* Ag2CdSiS4 (space group Pc, monoclinic): r²SCAN D_calc 4.51 g/cm³, energy relative to competing phases -16 meV atom⁻¹, atomization energy per atom 3.49 eV atom⁻¹
* manganese mononitride (space group F-43m, cubic): r²SCAN theoretical band gap 0.0 eV
* HfZrTi2P2 (space group I4mm, tetragonal): r²SCAN bulk modulus K 162 GPa
* WGeAs (space group C2/m): r²SCAN formation energy 0.0 eV atom⁻¹
* Y4HfN5 (space group I4, tetragonal): RPBE RPBE adsorption energy of O -0.376 eV
* wurtz-stannite Cu2CdSiSe4, S interstitial defect: r2SCAN, against HSE06's band edges EA − EV 1.45 eV
* InTe2Se (space group P21/m), neutral In vacancy, In-rich: r2SCAN+rVV10 formation energy E_f 1.4 eV
* FeSn4 (space group Cmme): r²SCAN bulk modulus K 59 GPa
* EuAlF5 (space group Immm, orthorhombic): r²SCAN rigidity modulus 28 GPa, Young's modulus (Y) 76 GPa
* Y11Ni4In9(110) surface (space group Cmmm, orthorhombic): r²SCAN E_vac − EF 3.4 eV
* silver lead pyrophosphate (space group P-1, triclinic): HSE06 theoretical minimum direct band gap 4.16 eV, theoretical energy gap including spin-orbit interaction 3.94 eV
* Cs2CaH4 (space group I4/mmm, tetragonal): r²SCAN volume 23 A^3/atom